| Formula | Space group | Case | Theory | Remark | Result | experiment |
|---|---|---|---|---|---|---|
| trigonal Ga$_{2}$AlBSb$_{4}$ | P3m1 | - | OFR2 | - | density of states within about 0.2 eV of the Fermi level 0.039 states/eV per atom | - |
| orthorhombic SnZnSeTe | Pmn2$_{1}$ | - | rVV10 | - | bulk modulus 21 GPa | - |
| cubic Ti$_{4}$Pd$_{3}$PtGe$_{4}$ | P$\bar{4}$3m | - | PET-OMat-S (machine-learned potential) | - | formation energy -0.68 eV per atom | - |
| tetragonal TiPtAg | I4mm | - | DFT-HSE06 | - | bulk modulus 160 GPa | - |
| rhombohedral MoW$_{2}$N$_{3}$ | R32 | - | HSE12s | - | lowest optical phonon at the zone centre (negative if imaginary) 82.62 cm⁻¹ | - |
| orthorhombic zinc metatitanate | Cmc2$_{1}$ | -1.5% uniaxial strain parallel to [010] | DD-RSH-CAM | - | computed band gap 5.36 eV | unstrained ZnTiO3 (R-3): band gap = 3.06 eV |
| monoclinic MgAgSe$_{2}$O$_{6}$ | C2/m | -1.2% uniaxial strain parallel to [100] | optB86b-vdW | - | computed band gap 0.00 eV | - |
| monoclinic Ca$_{2}$La$_{2}$O$_{2}$S$_{3}$ | C2/m | - | HISS | - | computed smallest direct gap 3.796 eV | - |
| CdGa4Bi4Se | R3m | - | DFT-PBEsol | without LO-TO splitting | highest zone-center phonon frequency 221 cm⁻¹ | - |
| trigonal BaPdAsO$_{6}$ | P312 | - | SevenNet-0 (machine-learned potential) | - | lowest optical phonon at the zone centre (negative if imaginary) 87.03 cm⁻¹ | - |
| rhombohedral Zn$_{3}$Al$_{2}$Se$_{6}$ | R3 | - | r²SCAN+D4 | doubtful: it includes the strain energy of another functional's geometry | formation energy -0.91 eV per atom | - |
| Na2HgSnSSe3 | Cm | - | DFT-r2SCAN | - | volume 29.8 Å³ per atom | - |
| monoclinic TaNbWSi$_{6}$ | P2 | - | DFT-r2SCAN | - | formation energy -0.41 eV per atom | - |
| Co2SbAsS2 | P21 | - | HISS | - | volume 15.3 Å³ per atom | - |
| orthorhombic IrRuCu$_{2}$Al$_{4}$ | Cmm2 | - | DFT-r2SCAN | - | electron-phonon coupling constant λ 0.259; electrons' mean free path at 300 K 9.849 nm | - |
| AgGaSe2 | R-3m | - | MACE-MPA-0 (machine-learned potential) | - | lowest optical phonon at the zone centre (negative if imaginary) 61.25 cm⁻¹ | - |
| Ni8LiCu3 | P-3m1 | - | r²SCAN+rVV10 | - | volume 10.6 Å³ per atom | - |
| orthorhombic Sr$_{2}$Bi$_{2}$Se$_{7}$ | Imma | - | r²SCAN+D3(BJ) | - | density of states within about 0.4 eV of the Fermi level 0.283 states/eV per atom | - |
| Re2S2SeTe | P3m1 | - | DFT-HSE06 | - | computed band gap 0.00 eV | - |
| rhombohedral BaSrPdGa | R3m | under 2 GPa pressure | DFT (LDA) | - | density of states within about 0.2 eV of the Fermi level 0.953 states/eV per atom; mean Fermi velocity 3.190 10⁵ m/s | - |
| tetragonal YZn$_{5}$Sb | P4/mmm | - | SevenNet-0 (machine-learned potential) | - | elastic constant C44 3.65 GPa; Poisson's ratio (Hill average) 0.417; longitudinal speed of sound in a polycrystal 3.308 km/s; transverse speed of sound in a polycrystal 1.245 km/s; elastic Debye temperature 153.3 K | - |
| thortveitite-type scandium pyrogermanate | - | biaxial ε$_{∥}$ = +1.5%, (100) plane | optB88-vdW | - | volume 12.9 Å³ per atom | - |
| La2B2O4SeS | Cm | - | DD-PBE0+SOC | - | computed band gap 4.50 eV | - |
| monoclinic NbRu$_{2}$Pt | C2/m | - | WC | - | density of states within about 0.4 eV of the Fermi level 0.744 states/eV per atom | - |